First-principles data

Crystal, Symmetry, Case, Functional, Remark, Result
rhombohedral scandium titanium indium oxide Sc2TiInO6, "R3, no. 146", -, LDA, doubtful: the smearing may have much effect on the result, total magnetic moment per atom 0.1 μ_B/atom
monoclinic iron cobalt germanide Fe2Co3Ge, "C2/m, no. 12", -, PET-OMat-S (machine-learned potential), -, bulk elastic modulus 168 GPa
GdPd2Ga3, P6/mmm, on the lattice of GdPd2Al3, PBEsol, -, mean NN distance 2.685 angstrom; average distance from the Ga site to its 8 nearest neighbors 2.641 angstrom
tetragonal cesium silver cadmium telluride CsAgCdTe2, "I-4m2, no. 119", -, SevenNet-0 (machine-learned potential), without LO-TO splitting, highest Γ-point phonon frequency 109 cm-1
rhombohedral lanthanum lead titanium oxide La2PbTiO6, "R3, no. 146", -, PBEsol, -, volume per atom 15 Å³ per atom
tetragonal intermetallic YbMn2Sn2, "I4/mmm, no. 139", lattice fixed to that of YbMn2Ge2, r2SCAN, 4f moments left out, total magnetic moment per atom 1.3 μ_B/atom
rhombohedral barium lithium antimonide BaLi4Sb2, "R-3m, no. 166", +2.25% [0001]/[11-20] shear strain, GW (G0W0 from r2SCAN), -, calculated minimum vertical band gap 1.924 eV; median of the energy distribution of optical transitions 4.207 eV
Sr3Ga3Ge2TaO14, P321, -, HSE06, -, m_e* 0.44 m₀
calcium carbide-III, "C2/m, no. 12", -, GW (G0W0 from LDA), -, calculated band gap 4.1 eV
Sn4Ge10SiC, P1, "-2.25% biaxial strain in the (001) plane, other dimensions held", PBEsol, -, elastic strain energy 12.81 meV per atom; avg. in-plane stress (+ = tension) -3.909 GPa
orthorhombic calcium manganese carbide CaMn2C2, "Fddd, no. 70", ferromagnetically ordered, PBEsol, -, formation energy per atom -0.2 eV per atom
tetragonal intermetallic Hf4MnFe3, "P4/mmm, no. 123", -, optPBE-vdW, -, formation energy per atom -0.3 eV per atom